Calculated properties

acetone adsorbed on Si(100)-(2×1), with one H on each dimer atom, coverage 0.85 per nm², intact by HSE06-D3//r²SCAN+rVV10 (remark: not checked against measurements; at best metastable, as a reacted form is lower in r2SCAN+rVV10) => adsorbate binding energy E_b (more negative = stronger binding) -0.38 eV